Simulation summary

Formula, Space group, Case, Theory, Result
tetragonal Sc3Co2Pd, P4/mmm, -, r2SCAN+rVV10, computed bandgap energy 0.00 eV
tetragonal CsK2AsO4(100), I-42m, 9.6 Å film, HSE06, E_surf 0.35 J/m²
hexagonal Mg6ZnIn2(10-10), P-62m, 7.0 Å film, r²SCAN, vacuum work function 3.98 eV
Sr3Pd4Bi2Sb2, P-3m1, -, r2SCAN+D3(BJ)-ATM, mean density of states in a window of roughly ±0.4 eV centred on E_F 0.318 states/eV per atom
Mn2FeNi, P4/mmm, -, PBEsol, mean density of states in a window of roughly ±0.4 eV centred on E_F 1.099 states/eV per atom; degree of spin polarisation around E_F 30.19 %; largest single-site spin moment (m_max) 2.770 μB
rhombohedral Ag4Cu, R-3m, -, r²SCAN, E_f 0.07 eV per atom
orthorhombic BaMgCdPAs, Cmc21, -, MS0, E_f -0.77 eV per atom
orthorhombic MoIr2(001), Cmcm, 10.9 Å film, r²SCAN, vacuum work function 5.02 eV